Compound & Space group & Method & Energy of mixing from Zr2N2O and Hf2N2O in the I4/mmm structure [meV/atom] \\
\hline
Hf3ZrN4O2 & #38 & HSE06 hybrid DFT & 1.164 \\